r2SCAN+rVV10 gives cubic Br3Ca3P in Pm-3m a mean atomic volume of 28 Å3/atom.
r2SCAN+rVV10 gives Pb4SeS3 in R-3m a mean atomic volume of 27 Å3/atom.
r2SCAN meta-GGA predicts that rhombohedral AgF3K in R-3c has a ΔH_f of -2.0 eV/atom.
r2SCAN+rVV10 with independent particles and HSE06's gap predicts that spinel S4Sc2Zn (gap: HSE06, wavelength: 589, thickness: 500) has an electronic contribution to the relative permittivity at the independent-particle level of 6.51.
r2SCAN meta-GGA predicts that tetragonal EuO4S in I4_1/a has a mean atomic volume of 13 Å3/atom.
DFT (PBE) predicts that tetragonal Ba2CuNiO4 in I-42m has a ΔH_f of -1.6 eV/atom.
r2SCAN meta-GGA predicts that trigonal HgKNaTe2 in P3m1 has a mean atomic volume of 34 Å3/atom.
r2SCANh predicts that rhombohedral SSeSr2 in R-3m has a magnetic moment of 0.0 Bohr magnetons per atom.
HSE06 hybrid DFT gives tetragonal FMnO in P4_12_12 a magnetic moment of 0.0 Bohr magnetons per atom.
DFT (PBE) predicts that orthorhombic GePtTb in Imm2 has a mass per unit volume of 11.87 g cm⁻³ and a Fermi-level density of states of 0.59 per eV per atom.
HSE06 hybrid DFT predicts that LiAlSiO4 in Pna21 has a magnetic moment of 0.0 Bohr magnetons per atom.
HSE06 hybrid DFT gives PbFCl-type FIPb a calculated direct gap E_g^dir of 2.63 eV.
HSE06 hybrid DFT gives tetragonal LuNS2Zr in P4/nmm a mass per unit volume of 6.00 g cm⁻³ and a formation energy with respect to competing phases of 222 meV per atom.
r2SCAN meta-GGA gives monoclinic Mn2O8V3 in C2/m a magnetic moment of 0.0 Bohr magnetons per atom.
r2SCAN meta-GGA predicts that trigonal Bi2Cu7S7 in P3m1 has a ΔH_f of -0.3 eV/atom.
r2SCAN+U predicts that CsCrO2 in I-42d has a mean atomic volume of 18 Å3/atom.